Computed values

crystal & symmetry & system & functional & remark & result \\
\hline
extra Ni atom in densified amorphous SiO2 & - & charge 0, mean over cells' lowest sites & DFT-r2SCAN & this method missed its lab check; the glass is a bond-switching model & first-neighbour distance of the Ni atom 1.81 Å \\
hydroxylated monoclinic ZrO2(001), with 7.5 bridging OH per nm², after adsorbing 3.7 HF per nm² & - & reaction HF(g) → HF(surface, split or whole), 1.07 nm² cell & RPA@PBEsol//r2SCAN+rVV10 & not checked against measurements & average reaction energy from zero to this coverage -1.31 eV \\
the reaction Rh(C2H4)2(Cp)* → Rh(C2H4)(Cp)* + C2H4* on Rh(111) precovered with 12.7 H per nm² & - & 1.57 nm² cell & optB88-vdW//rev-vdW-DF2 & the same calculation in rev-vdW-DF2 missed its lab check on clean surfaces' barriers; only an estimate, as no saddle converged & transition-state energy relative to the adsorbed reactant 1.13 eV; TS energy shift, covered minus clean surface, gas-referenced -0.10 eV \\
gas-phase ion-pair formation e⁻ + Te(OH)(OtBu) → Te(OH)⁻ + OtBu⁺ (rearranged) + e⁻ & - & - & PBE0-D3(BJ)//ωB97X-D3(BJ) & not checked against measurements & Eth (thermochemical, 0 K) 6.50 eV \\
the reaction Si3H8* → SiH3SiH2* + SiH3* on Co/Si-terminated CoSi(100) precovered with 3.4 CO per nm² & - & 1.17 nm² cell & harmonic transition-state theory on rev-vdW-DF2 & this method missed its lab check on clean surfaces' barriers; the barrier may be too low, as DFT didn't follow the whole path & log10 of the reverse rate constant in s⁻¹ at 300 °C, per site at unit coverages -5.6; decadic logarithm of the reactive sticking coefficient at 300 °C in the absence of blocking by the layer 0.0 \\
dissociation of adsorbed H2 into 2 H adatoms on Mo(321) at an acetylacetonate coverage of 2.4 nm⁻² & - & 1.67 nm² cell, acac: acetylacetonate & r2SCAN+rVV10//rev-vdW-DF2 & the same calculation in rev-vdW-DF2 missed its lab check on clean surfaces' barriers & activation barrier for the back reaction starting from separately adsorbed products 1.37 eV; apparent activation energy relative to the gas-phase reactant -0.43 eV \\
4H-silicon carbide & P6_3mc & Ag replacing Si (Ag_Si), 4H polytype, charge -2, spin 1/2, on the hexagonal site of Si, about C1 symmetry, nucleus: C with 4 Si at 1.87 to 1.90 Å, 6.35 Å from the atom with the most spin & DFT-HSE06 & - & ¹³C isotropic hyperfine parameter a_iso 11.7 MHz; axial component b of the carbon-13 hyperfine tensor (A∥ = a + 2b) 5.34 MHz; atomic spin population (Voronoi partitioning) 0.045 electrons; PAW-sphere s spin population of the atom 0.003 electrons; p-orbital spin population in the atom's PAW sphere 0.028 electrons \\
α-PbO2-type TiO2 with 1 In for Ti and 1 Sb for Ti in 16 formula units & - & lowest arrangement found, stress-free, space group P1 & HSE06 on r2SCAN+rVV10 geometries & not checked against measurements; the α-PbO2-type cell's phonons weren't tested & calculated bandgap energy 4.13 eV \\